First-principles data

crystal & system & functional & ΔE_sub [eV] \\
\hline
pyrochlore Ca2Sb2O7 & Ge on the Sb site, 1 in 8 & PBEsol & 0.09 \\